Computed values

amorphous InGaZnO4 of low density (5.24 g/cm³), Ga atom (bonded to 5 O; to 4 O without the defect; 2.52 Å from the defect) at interstitial H (charge -1; as a hydroxyl; nearest metals Ga at 2.5 Å, Ga at 2.7 Å, In at 2.7 Å, Ga at 3.3 Å and Zn at 3.3 Å); DFT (r2SCAN) (remark: not checked against measurements; a learned potential made the glass; metals trap two of the electrons, and in HSE06 such forms are almost never as stable as charge +1; includes a lasting rearrangement of the glass; without the cell's charged background, about 0.2 eV higher per unit of positive charge; with the core hole its sign may differ); initial-state chemical shift of the Ga 1s binding energy from its mean in the defect-free film: -0.03 eV; initial-state Ga 1s core-level binding energy shift relative to the same atom in the defect-free structure: -0.47 eV